Computed values

monoclinic ordered CuW0.5Mo0.5O4 in #12; HSE06 hybrid DFT; calculated lowest direct bandgap 3.49 eV